DFT results

We ran GGA-PBE on GeVP3 [Pnma] and found that its lattice constant a is 6.057 Å, its lattice constant b is 9.793 Å and its lattice constant c is 6.093 Å.